DFT results

SrGeNb2O8 in C2/m
functional: r2SCAN
volume: 15 Å³ per atom

BeZnSe2 in R3m
functional: MACE-MPA-0 (machine-learned potential)
volume: 21 Å³ per atom

tetragonal Rb2NbSeCl5 in No. 107
functional: r²SCAN+D3(BJ)
volume: 28 Å³ per atom

tetragonal silver zinc lead telluride Ag2ZnPbTe4 in No. 121
functional: PET-MAD-S 1.6 (machine-learned potential)
volume: 33 Å³ per atom

tetragonal niobium palladium germanide NbPdGe in No. 139
functional: MACE-MPA-0 (machine-learned potential)
volume: 16 Å³ per atom

monoclinic potassium actinium yttrium selenide K2AcYSe4 in No. 10
functional: MACE-MPA-0 (machine-learned potential)
volume: 33 Å³ per atom

cubic TiRh7 intermetallic in No. 225
functional: MS-B86bl
volume: 14 Å³ per atom

rhombohedral ordered In0.5Ga0.5N in No. 160
functional: r2SCAN
volume: 14 Å³ per atom

monoclinic Au2HgSiS3Se in No. 8
functional: r2SCAN
volume: 24 Å³ per atom

As2OSeS in P1
functional: PBEsol
remark: doubtful: the cells may differ in a second way, such as a distortion that only some of them made, so their differences needn't come from the stated change
volume: 20 Å³ per atom

rhombohedral IrAuCu2 intermetallic in No. 160
functional: PBEsol
volume: 14 Å³ per atom

Y2PdZnAl4 in Amm2
functional: PBEsol
volume: 18 Å³ per atom